Calculated properties

Cd-Sn-Pb-Bi compound Cd$_{2}$SnPbBi$_{4}$ [#82] by r2SCAN -> E$_{form}$ 0.07 eV per atom
Rb2CaCd2Te4 [C2/m] by MACE-MPA-0 (machine-learned potential) -> E$_{form}$ -0.99 eV per atom